Computed values

Calculations on the reaction aniline → C6H6N* + H* (by C-H scission, on the surface's metal atoms) on Mo(110) surface covered by half a monolayer of oxygen on triply coordinated sites in a (2×1) pattern (1.12 nm² cell, gas at 10 Pa) with transition-state theory on r²SCAN+rVV10 (remark: this method missed its lab check on sticking probabilities; with estimated vibrations) yield a log10 A (s⁻¹), reaction from the adsorbed state, 250 °C of 12.6 and a log10 of the first-order rate constant for reaction of the adsorbed species, in s⁻¹, at 250 °C of 2.1. Calculations on the reaction HfCl4 → HfCl3* + Cl* at a full inhibitor layer of bis(dimethylamino)dimethylsilane (bound by SiMe2(NMe2)2 → SiC4H12N* + C2H6N*; 1.3 per nm²), less one molecule per cell, on clean tungsten (110) surface (1.48 nm² cell, gas at 10 Pa) with transition-state theory on r²SCAN+rVV10 (remark: not checked against measurements; with estimated vibrations) yield a log10 A (s⁻¹), reaction from the adsorbed state, 250 °C of 13.1 and a log10 of the first-order rate constant for reaction of the adsorbed species, in s⁻¹, at 250 °C of 10.8. Calculations on the reaction RuCpEt(CO)2 → Ru(C5H5)Et(CO)* + CO (RuCpEt(CO)2 = dicarbonyl(cyclopentadienyl)(ethyl)ruthenium) on amorphous Al2O3 with 7.2 OH per nm² (1.11 nm² cell, gas at 10 Pa) with transition-state theory on r²SCAN+rVV10 (remark: this method missed its lab check on sticking probabilities; includes a surface proton's move; one patch of a glass that a learned potential made; the slab has a lower form; with estimated vibrations) yield a log10 A (s⁻¹), reaction from the adsorbed state, 250 °C of 12.7 and a log10 of the first-order rate constant for reaction of the adsorbed species, in s⁻¹, at 250 °C of -7.8. Calculations on the reaction N-H* + HfCl4 → N-HfCl3* + HCl at a full inhibitor layer of benzotriazole (bound by benzotriazole + NH2* → C6H4N3* + NH3; 3.4 per nm²), less one molecule per cell, on amorphous Si3N4 film surface with NH2 and NH site densities of 4.3 and 4.3 nm⁻², respectively (1.16 nm² cell, gas at 10 Pa) with transition-state theory on r²SCAN+rVV10 (remark: not checked against measurements; from a constrained structure, not a true saddle; its edge-sharing tetrahedra may be unusually reactive; one patch of a glass that a learned potential made; the slab has a lower form; with estimated vibrations) yield a log10 A (s⁻¹), reaction from the adsorbed state, 250 °C of 13.1 and a log10 of the first-order rate constant for reaction of the adsorbed species, in s⁻¹, at 250 °C of 1.5. With transition-state theory on r²SCAN+rVV10, we obtain for the reaction [C2H3O2]* + Hf(NO3)4 → NO3* + [C2H3O2]Hf(NO3)3* at a full inhibitor layer of acetic acid (bound by AcOH → C2H3O2* + ½ H2; 7.6 per nm²) on clean ruthenium (0001) surface (1.57 nm² cell, gas at 10 Pa) (remark: not checked against measurements; an inhibitor lifts off the surface, over an unknown barrier; an unconfirmed saddle; the adsorbed precursor is ionized, so this holds only at about one per cell; with estimated vibrations) a log10 A (s⁻¹), reaction from the adsorbed state, 250 °C of 12.0 and a log10 of the first-order rate constant for reaction of the adsorbed species, in s⁻¹, at 250 °C of 6.0. With transition-state theory on r²SCAN+rVV10, we obtain for the reaction [CH2O3S]H* + RuO4 → [CH2O3S]ORuO2(OH)* at a full inhibitor layer of methanesulfonic acid (bound by MeSO3H + OH* → CH3SO3* + H2O; 0.7 per nm²) on SiOCH, modeled as methylated amorphous SiO2 with 2.8 Si-CH3 and 1.4 OH per nm² (1.45 nm² cell, gas at 10 Pa) (remark: not checked against measurements; an unconfirmed saddle; one patch of a glass that a learned potential made; the slab may have a lower form; with estimated vibrations) a log10 A (s⁻¹), reaction from the adsorbed state, 250 °C of 11.7 and a log10 of the first-order rate constant for reaction of the adsorbed species, in s⁻¹, at 250 °C of -2.6. With transition-state theory on r²SCAN+rVV10, we obtain for the reaction [C5H9O2]* + MoCl5 → Cl* + [C5H9O2]MoCl4* at a full inhibitor layer of pivalic acid (bound by tBuCOOH → C5H9O2* + ½ H2; 3.9 per nm²), less one molecule per cell, on clean TiN (100) facet (1.78 nm² cell, gas at 10 Pa) (remark: not checked against measurements; each molecule is taken to wait as the bound ion; from a constrained structure, not a true saddle; the adsorbed precursor is ionized, so this holds only at about one per cell; with estimated vibrations) a log10 A (s⁻¹), reaction from the adsorbed state, 400 °C of 10.8 and a log10 of the first-order rate constant for reaction of the adsorbed species, in s⁻¹, at 400 °C of -7.5. Calculations on the reaction Ru(tmm)(CO)3 → Ru(tmm)(CO)2* + CO (Ru(tmm)(CO)3 = tricarbonyl(trimethylenemethane)ruthenium) at a full inhibitor layer of acetylacetone (enol) (bound by Hacac + OH* → C5H7O2* + H2O; 3.3 per nm²), less one molecule per cell, on a-HfO2 (6.7 OH/nm²) (1.19 nm² cell, gas at 10 Pa) with transition-state theory on r²SCAN+rVV10 (remark: not checked against measurements; from a constrained structure, not a true saddle; one patch of a glass that a learned potential made; with estimated vibrations) yield a log10 A (s⁻¹), reaction from the adsorbed state, 250 °C of 13.2 and a log10 of the first-order rate constant for reaction of the adsorbed species, in s⁻¹, at 250 °C of -8.2.